Computed values

compound & space group & system & functional & remark & result \\
\hline
AsGa2P & P3m1, #156 & (0001)-plane biaxial strain: +0.5% & vdW-DF2 & - & E_strain 0.467 meV per atom; ⟨σ∥⟩ (tension positive) 0.589 GPa \\
Al3As3Ga2Sb2 & Cm, #8 & (001)-plane biaxial strain: +1% & HISS & - & calculated direct band gap 1.911 eV; E_strain 2.101 meV per atom; ⟨σ∥⟩ (tension positive) 1.337 GPa \\
CuGaLa & Imm2, #44 & - & r²SCAN-L & doubtful: it includes the strain energy of another functional's geometry & formation energy from the elements -0.51 eV/atom \\
Al2MnNi & Cmmm, #65 & - & DFT-LDA & - & electronic DOS in a window of about ±0.4 eV centered on the Fermi energy 0.525 states/eV per atom; degree of spin polarisation around EF -27.25 %; maximum local spin moment 1.988 Bohr magnetons \\
Bi2ScO4F & C2/m & - & r²SCAN & - & average volume per atom 13.7 Å³/atom \\
Pb3STe2 & C2/m & - & HSE & - & a-axis length 7.750 Å; b lattice parameter 4.475 Å; c-axis lattice parameter 10.96 Å; mass per unit volume 7.938 g/cm^3; mean nearest-neighbor separation 3.132 Å; avg. distance from Te to its 6 NNs 3.235 Å \\
Al8Fe3Ru & Immm, #71 & - & DFT-LDA & - & average volume per atom 12.5 Å³/atom \\
Mg2NiPd & Fm-3m, #225 & - & SCAN+rVV10 & - & electronic DOS in a window of about ±0.2 eV centered on the Fermi energy 0.508 states/eV per atom; ⟨vF⟩ 5.605 10⁵ m/s \\
Cd7S6Se & R3m, #160 & - & Stillinger-Weber (force field) & - & C44 37.25 GPa; ν_VRH 0.228; longitudinal wave velocity of the polycrystalline aggregate 4.767 km/s; polycrystalline transverse sound velocity 2.830 km/s; θD from the mean sound velocity 318.2 K \\
Al4GaP5 & Imm2, #44 & - & GFN1-xTB (tight binding) & - & Voigt–Reuss–Hill shear modulus 37.31 GPa; modulus of elasticity (Hill average) 94.33 GPa; ν_VRH 0.264; empirically predicted hardness HV 5.634 GPa; longitudinal wave velocity of the polycrystalline aggregate 6.751 km/s; polycrystalline transverse sound velocity 3.822 km/s \\
CuIn & P6_3/mmc, #194 & - & GGA-PBEsol & without LO-TO splitting & highest Γ-point phonon frequency 252 1/cm \\
Al2In2PSb3 & R3m, #160 & (0001)-plane biaxial strain: -1% & r²SCAN & without LO-TO splitting & highest Γ-point phonon frequency 413 1/cm \\
NbP2Sb2Ti3 & P3m1, #156 & - & MS-B86bl & - & average volume per atom 18.1 Å³/atom \\
Al3As2InP2 & P-4m2, #115 & [110] axis strained uniaxially by +1% & r²SCAN & without LO-TO splitting & highest Γ-point phonon frequency 425 1/cm \\
Ag2GeS2Se & Cmc2_1, #36 & - & v2-sregTM & doubtful & harmonic mean of the directional hole effective masses 0.856 m_0 \\
Ag2Br4Zn & I-4, #82 & - & GGA-PBEsol & - & frequency of the lowest Γ-point optical mode (negative values denote imaginary frequencies) 24.86 1/cm; relative permittivity εr (electronic contribution, averaged over directions) 4.267; isotropically averaged refractive index n(λ → ∞) 2.066; birefringence Δn (ne − no) -0.031 \\
SnGe4S2Te3 & Cm & - & N12-SX & - & calculated Eg 0.52 eV \\
Mg2Cd2Hg2TeS5 & C2 & -3% uniaxial strain along [010] & r²SCAN & - & average volume per atom 26.0 Å³/atom \\
CoGe2PtSi2 & R-3m, #166 & - & HSE & - & calculated Eg 0.00 eV \\
Pt3V5 & P-4m2, #115 & - & GGA-PBEsol & - & electronic DOS in a window of about ±0.2 eV centered on the Fermi energy 1.423 states/eV per atom; Voigt–Reuss–Hill shear modulus 80.41 GPa; modulus of elasticity (Hill average) 217.6 GPa; C11 409.9 GPa; C12 133.2 GPa; C13 196.3 GPa \\
GaPSc2 & R-3m, #166 & - & PET-MAD-S 1.6 (machine-learned potential) & without LO-TO splitting & highest Γ-point phonon frequency 330 1/cm \\
GeRuV & P-6m2, #187 & same cell size and shape as NbRuGe & GGA-PBEsol & without LO-TO splitting & highest Γ-point phonon frequency 255 1/cm \\
CuHf3Mg2 & P4/mmm, #123 & - & MACE-MPA-0 (machine-learned potential) & - & C44 67.24 GPa; ν_VRH 0.296; longitudinal wave velocity of the polycrystalline aggregate 3.729 km/s; polycrystalline transverse sound velocity 2.006 km/s; θD from the mean sound velocity 244.4 K \\
AcO6ScSe & P312, #149 & - & GGA-PBEsol & - & harmonic mean of the directional hole effective masses 1.352 m_0; Voigt–Reuss–Hill shear modulus 53.18 GPa; modulus of elasticity (Hill average) 140.8 GPa; C11 235.7 GPa; C12 120.7 GPa \\